Simulation summary

We ran evGW0@r²SCAN on Mg<sub>2</sub>Hg<sub>4</sub>Se<sub>3</sub>S<sub>3</sub> (P1) and found that its calculated bandgap is 1.3 eV.
We ran hybrid DFT (HSE06) on α-Sn (Fd-3m) (+4.5% biaxial strain in the (001) plane, other dimensions held) (remark: doubtful) and found that its calculated bandgap is 0.2 eV. In the lab, unstrained Sn (α, Fd-3m) shows a band gap of 0.0 eV (0 K).
When AgLuZn (P-62m) is calculated with HISS, the calculated bandgap is 0.0 eV.
We ran DFT (r2SCAN) on ordered InAs<sub>0.8</sub>Sb<sub>0.2</sub> (R3m) (+1.5% strain along the [11-20] axis, no transverse cell relaxation) and found that its calculated bandgap is 0.0 eV.